Calculated properties

a-Ga-Zn-O (cation ratio Ga:Zn = 1:5), 60 Zn atoms, non-defective cell, melt-quench realization 2 by LAK on r2SCAN geometries (remark: such values missed their lab check; a learned potential made the glass) -> mean absolute ⁶⁷Zn quadrupolar coupling constant C_Q over all sites 22.8 MHz, magnitude of the ⁶⁷Zn quadrupole coupling constant C_Q averaged over the 4 atoms with 3 O nearest neighbors 54.3 MHz, magnitude of the ⁶⁷Zn quadrupole coupling constant C_Q averaged over the 50 atoms with 4 O nearest neighbors 21.0 MHz, magnitude of the ⁶⁷Zn quadrupole coupling constant C_Q averaged over the 6 atoms with 5 O nearest neighbors 16.8 MHz
amorphous In-Ga-Zn-O (In:Ga:Zn = 1:3:2), pristine by DFT-r2SCAN (remark: such values missed their lab check; a learned potential made the glass) -> mean size of the quadrupole coupling C_Q of ⁶⁷Zn (highest of 6 quenched samples) 23.6 MHz, scatter (1σ) of the mean size of the quadrupole coupling C_Q of ⁶⁷Zn (over 6 quenched samples) 1.2 MHz, mean size of the quadrupole coupling C_Q of ⁷¹Ga (mean over 6 quenched samples) 16.0 MHz, mean size of the quadrupole coupling C_Q of ⁷¹Ga (lowest of 6 quenched samples) 14.4 MHz, mean size of the quadrupole coupling C_Q of ⁷¹Ga (highest of 6 quenched samples) 17.9 MHz, scatter (1σ) of the mean size of the quadrupole coupling C_Q of ⁷¹Ga (over 6 quenched samples) 1.3 MHz
amorphous In-Ga-Zn-O (In:Ga:Zn = 3:1:2), 24 Zn atoms, non-defective cell, melt-quench realization 1 by LAK on r2SCAN geometries (remark: such values missed their lab check; a learned potential made the glass) -> mean absolute ⁶⁷Zn quadrupolar coupling constant C_Q over all sites 19.3 MHz, magnitude of the ⁶⁷Zn quadrupole coupling constant C_Q averaged over the 21 atoms with 4 O nearest neighbors 19.3 MHz, magnitude of the ⁶⁷Zn quadrupole coupling constant C_Q averaged over the 3 atoms with 5 O nearest neighbors 19.1 MHz
low-density amorphous InGaZnO$_4$ (5.53 g/cm³), 24 Zn atoms, non-defective cell, melt-quench realization 3 by r2SCAN with semicore states (remark: such values missed their lab check; a learned potential made the glass) -> mean absolute ⁶⁷Zn quadrupolar coupling constant C_Q over all sites 27.6 MHz, magnitude of the ⁶⁷Zn quadrupole coupling constant C_Q averaged over the 3 atoms with 3 O nearest neighbors 54.3 MHz, magnitude of the ⁶⁷Zn quadrupole coupling constant C_Q averaged over the 17 atoms with 4 O nearest neighbors 24.3 MHz, magnitude of the ⁶⁷Zn quadrupole coupling constant C_Q averaged over the 4 atoms with 5 O nearest neighbors 21.5 MHz